{"formula": "EuB6", "sg": "Pm-3m", "case": "neutral boron vacancy defect (v_B), supercell size: 28 atoms, chemical potential limit: Eu-rich", "xc": "DFT (PBEsol)", "ΔEf [eV]": 3.5}
{"formula": "Bi2O2S", "sg": "P-3m1", "case": "neutral bismuth self-interstitial (Bi_i), 30 atoms per supercell, pure elements as reference", "xc": "revPBE+D3(BJ)", "remark": "doubtful: it includes the strain energy of another functional's geometry", "ΔEf [eV]": 4.2}
{"formula": "Ge2As2Te5", "sg": "P-3m1", "case": "neutral As vacancy, 36-atom cell, from the pure elements", "xc": "PET-OMAD-S (machine-learned potential)", "remark": "doubtful: it includes the strain energy of another functional's geometry", "ΔEf [eV]": 0.6}
{"formula": "Ga5As3Sb2", "sg": "Cm", "case": "neutral Sb vacancy (site 2 of 2), 30-atom cell, from the pure elements", "xc": "PBE+D3", "remark": "doubtful: it includes the strain energy of another functional's geometry", "ΔEf [eV]": 2.2}